Simulation summary

PBEsol ΔSCF on r2SCAN+rVV10 geometries run on (101) face of alpha-cristobalite SiO2 carrying 4.9 hydroxyls per square nanometre as single silanols, N atom (in C4H13MoN2O; bonded to 2 C and Mo; one of 2 alike) of the adsorbed product of the step O-Mo(NMe2)3* + H2O → O-Mo(NMe2)2(OH)* + HNMe2 (earlier: Mo(NMe2)4 binds at O-H and loses NMe2 as HNMe2), adsorbate coverage of 0.61 per nm² (remark: not checked against measurements; not fully relaxed in its magnetic state; the product may have lower forms) finished: N 1s core-level shift (CLS) vs. N bonded to 2 C and Mo in gas-phase Mo(NMe2)4 = 0.75 eV
PBEsol ΔSCF on r2SCAN+rVV10 geometries run on hydroxyl-covered monoclinic HfO2(-111) with OH densities of 2.3 nm⁻² (terminal) and 2.3 nm⁻² (bridging), N atom (in C4H13N2OZr; bonded to 2 C and Zr, and to Hf of the surface; one of 2 alike) of the adsorbed product of the step O-Zr(NMe2)3* + H2O → O-Zr(NMe2)2(OH)* + HNMe2 (earlier: Zr(NMe2)4 binds at O-H and loses NMe2 as HNMe2), adsorbate coverage of 0.76 per nm² (remark: not checked against measurements; the product may have lower forms) finished: N 1s BE shift vs. N bonded to 2 C and Zr in TDMAZ vapor = 0.24 eV